Computed values

Compound; Symmetry; Theory; Result
InSn2; C2/m, monoclinic; r2SCAN meta-GGA; "Sn 5p orbital occupancy per atom 2.3; centre of gravity of the occupied Sn 5p states with respect to the Fermi energy -3.28 eV"
SrSiTeO6; P-31c, trigonal; r2SCAN meta-GGA; calculated VBM–CBM gap 4.30 eV
Ba4TiIr3O12; R-3m, rhombohedral; r2SCAN meta-GGA; "shortest Ti–O distance 1.98 Å; shortest Ir–O distance 2.01 Å; shortest Ba–O distance 2.82 Å"
URu4B4; I4_1/acd, tetragonal; r2SCAN meta-GGA; "absorptance averaged over the solar spectrum in the opaque limit 42 %; daylight transmission at 10 nm thickness 15 %; energy width ΔE of the hyperbolic window 0.00 eV; mean ε2 over 800–2500 nm (interband only, no Drude term) 39"